First-principles data

rhombohedral HgMgTe2 (11-20) in R3m
functional: r²SCAN+rVV10
remark: about 0.3 eV more on a face of like energy
semilocal electron affinity: 4.77 eV
semilocal ionisation energy: 5.39 eV

monoclinic Gd2Si2O7 in P21/c, interstitial C
functional: DFT (r2SCAN)
change of the cell's net moment with one C atom added: 0.00 μB